| compound | case | method | remark | energy relative to 4 perovskite CaZrO3 + 1 rock-salt CaO [meV per formula unit] |
|---|---|---|---|---|
| Ca₅Zr₄O₁₃ in the Ruddlesden-Popper structure | relaxed to zero stress | PBEsol | not checked against measurements | 207.9 |